HSE06-D3(BJ)//r2SCAN+rVV10 gives the etch step (*O)Si(CH3)3 + HF(g) + NH3(g) → (*O)SiF(CH3)2 + CH4(g) + NH3(g) (HF replacing CH3, with NH3 as the proton's relay) on α-cristobalite SiO2(101) with 2.4 -OSi(CH3)3 nm⁻² and 2.4 OH nm⁻² (in-plane supercell area: 1.63 nm2) (remark: not checked against measurements; a proton is already shared or passed in the adsorbed state) an E_ads of both molecules together before reaction (negative if bound) of -1.42 eV.